Computed values

BN [F-43m], Be on B's site next to C on N's site, charge -1, spin 1/2, about C3v symmetry, nucleus: B with 4 N at 1.56 to 1.57 Å, 2.85 Å from the atom with the most spin, mean of 3 alike / DD-PBE0 on HSE06 geometries / isotropic component of the boron-11 hyperfine interaction -1.62 MHz / b(¹¹B) (A∥ = a + 2b) 0.82 MHz / ¹¹B quadrupolar coupling constant CQ -0.11 MHz / Voronoi spin population of the atom -0.001 electrons